First-principles data

AuAg₉InBi (space group Amm2) was studied in r2SCAN meta-GGA (remark: doubtful: the cell and its end members may not have kept one structure), where its enthalpy of mixing ΔH_mix from the Cmmm end members AuAg₉In₂ and AuAg₉Bi₂ equals 3.218 meV per atom.
Within PBE+D3, a (010)-oriented Cd₃SSeTe surface (space group Cm) (8.7 Å thick) (remark: doubtful: it includes the strain energy of another functional's geometry) is found to have a specific surface energy of 0.42 J m⁻².
An isolated sheet of SnPb₃O₄ (space group I4mm) (N = 3 layers) was studied in DFT-LDA (remark: doubtful), where its ionization potential (IP) equals 3.22 eV.
Within DFT (PBEsol), a (010)-oriented In₂GaN₂As surface (space group Imm2) (7.5 Å thick) is found to have a workfunction of 4.23 eV.
Within PBE+D3(BJ), an isolated sheet of 1T-hafnium diselenide (1-layer slab) is found to have an ionization potential (IP) of 5.47 eV.
Within BLYP, CrTaO4 (space group I41md) (remark: doubtful: it includes the strain energy of another functional's geometry) is found to have a formation energy per atom of -2.65 eV atom⁻¹.
Pb substituting for Ga (next to 2 P and 2 Sb) in Ga2AlP2Sb (space group Imm2) (under -2.25% of biaxial strain in the (001) plane ({001} on the underlying tetragonal axes), 1 in 10) was studied in DFT-LDA, where its calculated widest band gap in the vicinity of the Fermi level equals 0.227 eV and its calculated energy gap between occupied and unoccupied states equals 0.000 eV.
Within DFT (PBEsol), ordered Al₀.₅Ga₀.₅PO₄ (space group C2) is found to have a Debye temperature Θ_D from the average sound velocity of 401.5 K.